{"formula": "N₃TaW₂", "sg": "P6̄m2, #187", "case": "neutral Ta monovacancy, 24-site supercell", "xc": "LAK", "density of states within about 0.4 eV of the Fermi energy [states/eV per atom]": 0.283}
{"formula": "S₃SeSn₂", "sg": "Cm, #8", "case": "two-dimensional crystal, 1L nanosheet", "xc": "PBE+D3(BJ)", "calculated smallest valence-to-conduction band gap at the same k-point [eV]": 1.135}